First-principles data

When the (110) face of Ni3Cd2Sn2 (C2/m) (11.6 Å film) is calculated with DFT-PBE, the mean density of states in a window of roughly ±0.2 eV centred on E_F is 0.655 states/eV per atom. We ran DFT-PBEsol on a neutral Cl-site vacancy in caesium tetrachloropalladate(II) (Cs2PdCl4) (P4/mmm) (28-atom cell) and found that its net spin magnetisation per cell is 0.998 μ_B and its largest local magnetic moment (spin contribution) is 0.595 μ_B. When the (100) face of LaNiSi (I4_1md) (6.3 Å film) is calculated with DFT (r2SCAN), the work function φ is 3.44 eV. We ran DFT (r2SCAN) on a neutral W-on-Mo antisite defect in Nb2W2Mo (I4/mmm) (25-atom cell, from the pure elements) and found that its formation energy is 0.20 eV. We ran DFT-PBEsol on N incorporated on the O sublattice (next to 2 Mg and 4 Zn) in Mg2ZnO3 (I4/mmm) (under +0.75% of biaxial strain in the (001) plane, 16.7% N) (remark: doubtful) and found that its net spin magnetisation per cell is 0.120 μ_B and its largest local magnetic moment (spin contribution) is 0.032 μ_B. We ran DFT (LDA) on the (010) face of Ti3Cu2Al (Pmmn) (8.3 Å film) and found that its mean density of states in a window of roughly ±0.2 eV centred on E_F is 1.012 states/eV per atom. When the (100) surface of CaMgH4 (P21/m) (11.5 Å film) is calculated with SCAN (remark: doubtful: it includes the strain energy of another functional's geometry), the specific surface energy is 0.83 J m⁻². When a neutral Bi-site vacancy in bismuth oxyselenide (Bi2O2Se) (I4/mmm) (25-atom cell, from the pure elements) is calculated with r2SCAN+D4 (remark: doubtful: it includes the strain energy of another functional's geometry), the formation energy is 4.67 eV. We ran SevenNet-l3i5+D3(BJ) (machine-learned potential) on ordered BiSbSe0.5Te2.5 (Cm) and found that its G_VRH is 15.36 GPa and its E_VRH is 40.43 GPa. We ran hybrid DFT (HSE06) on the (110) surface of BeTe (F-43m) (9.9 Å film) and found that its IP is 5.75 eV. When Sr2ZrMnO6 (P4/mmm) is calculated with DFT-PBEsol (remark: doubtful), the mean density of states in a window of roughly ±0.4 eV centred on E_F is 0.155 states/eV per atom and the spin polarisation of the electronic states near the Fermi level is 83.14 %. When BiSbSe2S (R3m) is calculated with HSE06+D3(BJ)-ATM (remark: doubtful: it includes the strain energy of another functional's geometry), the mixing enthalpy with respect to R3m BiSbS3 and R3m BiSbSe3 is 16.48 meV atom⁻¹. When a sheet of O1-CoO2 (P-3m1) (3 layers) is calculated with r2SCAN+D3(BJ), the energy of cleavage is 0.38 J m⁻². We ran r2SCAN+D4 on ordered In0.5Ga0.25Al0.25As (Pmm2) and found that its bulk modulus K is 68 GPa. We ran DFT-PBEsol on the (001) face of TiGeSi (C2/c) (4.3 Å film) and found that its specific surface energy is 1.79 J m⁻². We ran DFT (r2SCAN) on a neutral Al-site vacancy (next to 8 Al, 3 Mo and 1 Ti) in TiMoAl6 (C2/m) (24-atom cell, from the pure elements) and found that its formation energy is 2.21 eV.